DFT results

Within r2SCAN+rVV10 on rescaled rev-vdW-DF2 geometries, substitutional W at a site 2.1 Å below the Ru(0001) surface (remark: the same calculation in rev-vdW-DF2 missed its lab check on pure metals) is found to have a reaction energy ΔE for host + W(s) → W-substituted host + Ru(s) of -0.61 eV and a solute segregation energy (zero at the corresponding site 4.2 Å deep, negative where this site is more stable) of -0.46 eV.
Within r2SCAN+rVV10 on rescaled rev-vdW-DF2 geometries, Si-terminated PtSi(011) with one Pt atom 4.0 Å below the surface replaced by Hf (lattice parameters b < a < c) (remark: the same calculation in rev-vdW-DF2 missed its lab check on pure metals) is found to have a reaction energy ΔE for host + Hf(s) → Hf-substituted host + Pt(s) of 0.79 eV.
P in place of one Ir atom 2.2 Å below the stepped Ir(211) surface was studied in r2SCAN+rVV10 on rescaled rev-vdW-DF2 geometries (remark: the same calculation in rev-vdW-DF2 missed its lab check on pure metals; metastable, as the impurity lies over 1 eV lower away from the site), where its substitutional incorporation energy (P source: gaseous PH<sub>3</sub> minus 3/2 H<sub>2</sub>, Ir sink: crystalline Ir) equals 0.52 eV and its solute segregation energy (zero at the corresponding site 4.6 Å deep, negative where this site is more stable) equals -0.78 eV.
Within RPBE on rescaled rev-vdW-DF2 geometries, Al/Sc-terminated Al<sub>3</sub>Sc(111) with one Sc atom 2.6 Å below the surface replaced by Mo (remark: the same calculation in rev-vdW-DF2 missed its lab check on pure metals; run without spin, though it may be magnetic) is found to have a reaction energy ΔE for host + Mo(s) → Mo-substituted host + Sc(s) of 0.89 eV and a solute segregation energy (zero at the corresponding site 4.9 Å deep, negative where this site is more stable) of -0.43 eV.
substitutional Zn at the Ni site 0.1 Å below the Ni/Si-terminated NiSi(010) surface (cell edges b₀ < a₀ < c₀, Zn sits off the site in the optimized structure) was studied in RPBE on rescaled rev-vdW-DF2 geometries (remark: the same calculation in rev-vdW-DF2 missed its lab check on pure metals), where its Zn-on-Ni substitutional formation energy E<sub>form</sub> with chemical potentials from the elemental solids (Ni ferromagnetic) equals 0.57 eV and its solute segregation energy (zero at the corresponding site 5.0 Å deep, negative where this site is more stable) equals -1.47 eV.
Within r2SCAN+rVV10 on rescaled rev-vdW-DF2 geometries, one N atom replacing one Al atom 2.9 Å under the Al-terminated (100) face of NiAl (N moves off-site on relaxation) (remark: the same calculation in rev-vdW-DF2 missed its lab check on pure metals; the clean slab may be magnetic; run without spin, though it may be magnetic; a host atom moved far off its site; metastable, as a structure with a displaced host atom lies lower) is found to have a substitutional incorporation energy (N source: gaseous NH<sub>3</sub> minus 3/2 H<sub>2</sub>, Al sink: crystalline Al) of 3.49 eV.
Within BEEF-vdW on rescaled rev-vdW-DF2 geometries, substitutional Ti at a site 1.2 Å below the Rh(110) surface (remark: the same calculation in rev-vdW-DF2 missed its lab check on pure metals) is found to have a reaction energy ΔE for host + Ti(s) → Ti-substituted host + Rh(s) of -2.59 eV and a solute segregation energy (zero at the corresponding site 5.2 Å deep, negative where this site is more stable) of -0.13 eV.
substitutional N at a site 3.1 Å below the W(100) surface (N moves off-site on relaxation) was studied in RPBE on rescaled rev-vdW-DF2 geometries (remark: the same calculation in rev-vdW-DF2 missed its lab check on pure metals), where its substitutional incorporation energy (N source: gaseous NH<sub>3</sub> minus 3/2 H<sub>2</sub>, W sink: crystalline W) equals 3.24 eV and its solute segregation energy (zero at the corresponding site 4.6 Å deep, negative where this site is more stable) equals -0.05 eV.
Within RPBE on rescaled rev-vdW-DF2 geometries, Ag in place of one Ru atom 1.3 Å below the Al-terminated RuAl(100) surface (remark: the same calculation in rev-vdW-DF2 missed its lab check on pure metals) is found to have a reaction energy ΔE for host + Ag(s) → Ag-substituted host + Ru(s) of 1.32 eV and a solute segregation energy (zero at the corresponding site 4.3 Å deep, negative where this site is more stable) of 0.70 eV.
Si-terminated Mo<sub>3</sub>Si(110) with one Mo atom 4.1 Å below the surface replaced by Ru was studied in BEEF-vdW on rescaled rev-vdW-DF2 geometries (remark: the same calculation in rev-vdW-DF2 missed its lab check on pure metals), where its reaction energy ΔE for host + Ru(s) → Ru-substituted host + Mo(s) equals 0.43 eV.
Within r2SCAN+rVV10 on rescaled rev-vdW-DF2 geometries, one Al atom in Ti(0001) (substitutional site, top surface layer) (remark: the same calculation in rev-vdW-DF2 missed its lab check on pure metals; magnetic, but relaxed without spin) is found to have a reaction energy ΔE for host + Al(s) → Al-substituted host + Ti(s) of -1.49 eV and a solute segregation energy (zero at the corresponding site 4.5 Å deep, negative where this site is more stable) of -0.41 eV.
I in place of one Ti atom 2.8 Å below the Si/Ti-terminated C54-TiSi2(131) surface (axes a < b < c, I relaxes off the site) was studied in BEEF-vdW on rescaled rev-vdW-DF2 geometries (remark: the same calculation in rev-vdW-DF2 missed its lab check on pure metals; a host atom moved far off its site; metastable, as a structure with a displaced host atom lies over 1 eV lower), where its ΔE for host + HI(g) → host with I replacing one Ti + ½ H<sub>2</sub>(g) + Ti(s) equals 6.15 eV.
Br in place of one W atom 5.1 Å below the Si-terminated tetragonal WSi2(112) surface was studied in BEEF-vdW on rescaled rev-vdW-DF2 geometries (remark: the same calculation in rev-vdW-DF2 missed its lab check on pure metals; metastable, as a structure with a displaced host atom lies lower), where its ΔE for host + HBr(g) → host with Br replacing one W + ½ H<sub>2</sub>(g) + W(s) equals 7.24 eV.
one As atom replacing one Si atom 1.5 Å under the Si-terminated (111) face of CoSi<sub>2</sub> was studied in rev-vdW-DF2 (remark: this method missed its lab check on pure metals; the thin clean slab is slightly more stable with its upper planes slid), where its substitutional incorporation energy (As source: gaseous AsH<sub>3</sub> minus 3/2 H<sub>2</sub>, Si sink: crystalline Si) equals -0.10 eV and its solute segregation energy (zero at the corresponding site 6.1 Å deep, negative where this site is more stable) equals -0.05 eV.
Within r2SCAN+rVV10 on rescaled rev-vdW-DF2 geometries, the Mg_Co defect at a site 4.0 Å under the (0001) surface of ferromagnetically ordered Co (remark: the same calculation in rev-vdW-DF2 missed its lab check on pure metals) is found to have a Mg-on-Co substitutional formation energy E<sub>form</sub> with chemical potentials from the elemental solids (Co ferromagnetic) of 1.07 eV.
Al/Ir-terminated IrAl(110) with one Ir atom 4.4 Å below the surface replaced by S was studied in BEEF-vdW on rescaled rev-vdW-DF2 geometries (remark: the same calculation in rev-vdW-DF2 missed its lab check on pure metals), where its ΔE for host + H<sub>2</sub>S(g) → host with S replacing one Ir + H<sub>2</sub>(g) + Ir(s) equals 3.89 eV.
As in place of one Si atom 2.5 Å below the Si-terminated tetragonal MoSi2(112) surface was studied in rev-vdW-DF2 (remark: this method missed its lab check on pure metals), where its substitutional incorporation energy (As source: gaseous AsH<sub>3</sub> minus 3/2 H<sub>2</sub>, Si sink: crystalline Si) equals -0.13 eV and its solute segregation energy (zero at the corresponding site 4.4 Å deep, negative where this site is more stable) equals 0.09 eV.
Within r²SCAN, Ti-site K in amorphous Ti₄₂C₁₇N₄₁ (mean over sites) (remark: not checked against measurements; a learned potential made the glass) is found to have a substitutional defect formation energy (bulk K and bulk Ti reservoirs) of 5.38 eV.
Within r²SCAN, Cu on Ta's site in amorphous Ta39Al14N47 (mean over sites) (remark: not checked against measurements; a learned potential made the glass) is found to have a substitutional defect formation energy (bulk Cu and bulk Ta reservoirs) of 1.76 eV.
Within r²SCAN, Au_W substitutional defect in amorphous W<sub>2</sub>C (mean across local environments, one per site) (remark: not checked against measurements; a learned potential made the glass) is found to have a substitutional defect formation energy (bulk Au and bulk W reservoirs) of 1.53 eV.
substitutional W at a site 1.4 Å below the Mo(100) surface was studied in rev-vdW-DF2 (remark: this method missed its lab check on pure metals), where its reaction energy ΔE for host + W(s) → W-substituted host + Mo(s) equals 0.03 eV and its solute segregation energy (zero at the corresponding site 4.6 Å deep, negative where this site is more stable) equals 0.01 eV.
Within rev-vdW-DF2, one C atom in Pd(111) (substitutional site, top surface layer) (C moves off-site on relaxation) (remark: this method missed its lab check on pure metals) is found to have an energy cost of replacing one palladium atom by carbon, relative to gaseous CH<sub>4</sub> less 2 H<sub>2</sub> and to solid palladium of 2.16 eV and a solute segregation energy (zero at the corresponding site 4.5 Å deep, negative where this site is more stable) of -0.56 eV.
Within RPBE on rescaled rev-vdW-DF2 geometries, Mg in place of one Si atom 0.6 Å below the Ni-terminated δ-Ni2Si(100) surface (axes b < a < c) (remark: the same calculation in rev-vdW-DF2 missed its lab check on pure metals; the clean slab may be magnetic) is found to have a reaction energy ΔE for host + Mg(s) → Mg-substituted host + Si(s) of 1.36 eV.
Si-terminated TaSi<sub>2</sub>(10-12) with one Ta atom 0.8 Å below the surface replaced by Ru was studied in RPBE on rescaled rev-vdW-DF2 geometries (remark: the same calculation in rev-vdW-DF2 missed its lab check on pure metals), where its reaction energy ΔE for host + Ru(s) → Ru-substituted host + Ta(s) equals -0.27 eV and its solute segregation energy (zero at the corresponding site 4.2 Å deep, negative where this site is more stable) equals -0.91 eV.
Within RPBE on rescaled rev-vdW-DF2 geometries, W in place of one Si atom in the top plane of the Ru/Si-terminated CsCl-type RuSi(110) surface (remark: the same calculation in rev-vdW-DF2 missed its lab check on pure metals) is found to have a reaction energy ΔE for host + W(s) → W-substituted host + Si(s) of 2.00 eV and a solute segregation energy (zero at the corresponding site 4.2 Å deep, negative where this site is more stable) of -0.08 eV.
Within RPBE on rescaled rev-vdW-DF2 geometries, Al in place of one Pt atom 4.6 Å below the Pt(111) surface (remark: the same calculation in rev-vdW-DF2 missed its lab check on pure metals) is found to have a reaction energy ΔE for host + Al(s) → Al-substituted host + Pt(s) of -2.85 eV.
substitutional Ag at a site 1.2 Å below the Cu(110) surface was studied in BEEF-vdW on rescaled rev-vdW-DF2 geometries (remark: the same calculation in rev-vdW-DF2 missed its lab check on pure metals), where its reaction energy ΔE for host + Ag(s) → Ag-substituted host + Cu(s) equals 0.28 eV and its solute segregation energy (zero at the corresponding site 3.7 Å deep, negative where this site is more stable) equals -0.17 eV.
substitutional N at a site 2.2 Å below the Ta(110) surface (N moves off-site on relaxation) was studied in BEEF-vdW on rescaled rev-vdW-DF2 geometries (remark: the same calculation in rev-vdW-DF2 missed its lab check on pure metals; metastable, as a structure with a displaced host atom lies over 1 eV lower), where its substitutional incorporation energy (N source: gaseous NH<sub>3</sub> minus 3/2 H<sub>2</sub>, Ta sink: crystalline Ta) equals 1.07 eV and its solute segregation energy (zero at the corresponding site 4.6 Å deep, negative where this site is more stable) equals 0.05 eV.
Within rev-vdW-DF2, Si-terminated NiSi<sub>2</sub>(111) with one Ni atom 3.8 Å below the surface replaced by Ga (remark: this method missed its lab check on pure metals) is found to have an E<sub>f</sub>(Ga_Ni) vs. GaH<sub>3</sub>(g) − 3/2 H<sub>2</sub>(g) and FM solid Ni of 1.75 eV.
Br substituting for one Al atom in the top layer of Al/Rh-terminated RhAl(110) (Br moves off-site on relaxation) was studied in BEEF-vdW on rescaled rev-vdW-DF2 geometries (remark: the same calculation in rev-vdW-DF2 missed its lab check on pure metals), where its ΔE for host + HBr(g) → host with Br replacing one Al + ½ H<sub>2</sub>(g) + Al(s) equals 0.98 eV and its solute segregation energy (zero at the corresponding site 4.3 Å deep, negative where this site is more stable) equals -5.10 eV.
one Ta atom replacing one Si atom 1.9 Å under the Si-terminated (10-12) face of NbSi<sub>2</sub> was studied in rev-vdW-DF2 (remark: this method missed its lab check on pure metals), where its reaction energy ΔE for host + Ta(s) → Ta-substituted host + Si(s) equals 1.68 eV and its solute segregation energy (zero at the corresponding site 4.1 Å deep, negative where this site is more stable) equals -0.13 eV.
Within PBEsol on r2SCAN geometries, Ge_Ta substitutional defect in amorphous Ru<sub>50</sub>Ta<sub>50</sub> (mean across local environments, one per site) (remark: not checked against measurements; a learned potential made the glass; only 2 sites gave a value) is found to have a substitutional defect formation energy (bulk Ge and bulk Ta reservoirs) of 0.06 eV.